Simulation summary

Compound; Symmetry; Theory; Result
Cs2O6TaV; P2_1; HSE06; calculated least direct gap 5.02 eV
AlS4SiTl; I222; HSE06; "calculated least direct gap 4.45 eV; density 3.39 g/cm³; energy above competing phases -33 meV/atom"
I3PRe2; P2_1; r2SCAN+rVV10; calculated least direct gap 0.47 eV
scheelite-type calcium selenate; -; HSE06; calculated least direct gap 5.83 eV
GeS2 (germanium(IV) sulfide); P4_2/nmc; HSE06; calculated least direct gap 2.44 eV
LuSBr; Pmmn; r2SCAN+D4; calculated least direct gap 3.19 eV
Ba2CuO2I; Pmmn; r²SCAN; calculated least direct gap 2.31 eV
AgTe2Y; P-42_1m; HSE06; calculated least direct gap 1.48 eV